bixbyite In2O3, (Ga_In–C_O) defect complex, charge +3, spin 1/2, on the In site with 6 O at a mean 2.19 Å, about C1 symmetry, nucleus: In with 5 O at 2.08 to 2.19 Å, 4.11 Å from the atom with the most spin | HSE (remark: probably depends on the cell's size) | e²Qq/h of ¹¹⁵In -188 MHz | asymmetry parameter of the electric-field-gradient (EFG) tensor 0.81 | ∫(ρ↑ − ρ↓) dV over the atom's Voronoi cell 0.076 electrons | atomic s spin population ρ_s (PAW sphere) 0.022 electrons | spin-up minus spin-down p occupation in the atom's PAW sphere 0.008 electrons | d-orbital spin population in the atom's PAW sphere 0.002 electrons